amorphous InGaZnO₄ with a low mass density of 5.24 g cm⁻³, Zn atom (neighbours O at 1.92, 1.96, 2.04 and 2.21 Å; nearest metal Zn at 2.87 Å; 3.07 Å from the defect) at an O vacancy (charge +2; the missing O was bonded to 2 In and 2 Zn; nearest metals Zn at 2.3 Å, Zn at 3.1 Å, In at 3.1 Å and In at 3.2 Å) | LAK ΔSCF on r2SCAN geometries (remark: not checked against measurements; a learned potential made the glass; without the cell's charged background, about 0.2 eV higher per unit of positive charge) | Zn 2p core-level binding energy shift relative to the Zn average in the defect-free film: 0.04 eV